InAlP2 (P-4m2) with Zn on 6.25% of the Al sites (6.8×10²⁰ cm⁻³), ordered alloy, periodic array of neutral dopants, at the undoped r2SCAN lattice, no spin-orbit coupling | LAK on r2SCAN geometries (remark: not checked against measurements) | energy of the conduction valley at 0.21 along Γ→Z above the CBM, undoped host: 0.137 eV | doping-induced change in the energy of the electron valley at 0.21 along the Γ→Z line above the conduction band edge: -0.009 eV | R electron valley energy relative to the conduction band bottom in the undoped host: 0.323 eV | variation with doping of E$_c$,R − E$_{CBM}$: -0.027 eV
heavily Cd-doped InAlP$_2$ (P-4m2) with 6.25% substitution on the In sublattice (6.8×10²⁰ cm⁻³), ordered alloy, periodic array of neutral dopants, at the undoped r2SCAN lattice, no spin-orbit coupling | HSE06 on r2SCAN geometries (remark: not checked against measurements) | energy of the conduction valley at 0.21 along Γ→Z above the CBM, undoped host: 0.135 eV | doping-induced change in the energy of the electron valley at 0.21 along the Γ→Z line above the conduction band edge: 0.001 eV | R electron valley energy relative to the conduction band bottom in the undoped host: 0.323 eV | variation with doping of E$_c$,R − E$_{CBM}$: 0.007 eV